Simulation summary

r2SCAN + spin-orbit coupling run on B1 Cu1 O2 in I-42d finished: hole-band spin splitting = 51 meV, CB spin splitting = 0.00 meV
r2SCAN + spin-orbit coupling run on B1 S4 Tl3 in C2 finished: hole-band spin splitting = 63 meV, CB spin splitting = 220 meV, spin-splitting parameter α of the conduction band = 1.2 eV Å
r2SCAN + spin-orbit coupling run on Ba1 N1 Nb3 O7 in Cm finished: hole-band spin splitting = 8 meV, CB spin splitting = 0.00 meV
r2SCAN + spin-orbit coupling run on BiZnInF6 in P312 finished: hole-band spin splitting = 0.00 meV, CB spin splitting = 1000 meV
r2SCAN + spin-orbit coupling run on Bi1 La1 O3 in Pnma finished: hole-band spin splitting = 0.00 meV, spin-splitting coefficient α_VB = 0.00 eV Å, CB spin splitting = 0.00 meV, spin-splitting parameter α of the conduction band = 0.00 eV Å
r2SCAN + spin-orbit coupling run on Nb1 O6 Sr2 Y1 in C2/m finished: hole-band spin splitting = 0.00 meV, spin-splitting coefficient α_VB = 0.00 eV Å, CB spin splitting = 0.00 meV, spin-splitting parameter α of the conduction band = 0.00 eV Å
r2SCAN + spin-orbit coupling run on C10H11Cl4GaN2 in Cmc2_1 finished: hole-band spin splitting = 0.00 meV, CB spin splitting = 0.00 meV
r2SCAN + spin-orbit coupling run on Al1 Ga1 O4 Zn1 in Imma finished: hole-band spin splitting = 0.00 meV, spin-splitting coefficient α_VB = 0.00 eV Å, CB spin splitting = 0.00 meV, spin-splitting parameter α of the conduction band = 0.00 eV Å
r2SCAN + spin-orbit coupling run on F6 O4 S1 Te2 in P2_12_12_1 finished: hole-band spin splitting = 15 meV, CB spin splitting = 29 meV
r2SCAN + spin-orbit coupling run on Bi3 Cl1 S4 in C2/m finished: hole-band spin splitting = 0.00 meV, spin-splitting coefficient α_VB = 0.00 eV Å, CB spin splitting = 0.00 meV, spin-splitting parameter α of the conduction band = 0.00 eV Å
r2SCAN + spin-orbit coupling run on C6 Cs3 N6 Na1 Re6 S8 in Pmna finished: hole-band spin splitting = 0.00 meV, spin-splitting coefficient α_VB = 0.00 eV Å, CB spin splitting = 0.00 meV, spin-splitting parameter α of the conduction band = 0.00 eV Å
r2SCAN + spin-orbit coupling run on Cl1 Ge1 Te1 in P-1 finished: hole-band spin splitting = 0.00 meV, spin-splitting coefficient α_VB = 0.00 eV Å, CB spin splitting = 0.00 meV, spin-splitting parameter α of the conduction band = 0.00 eV Å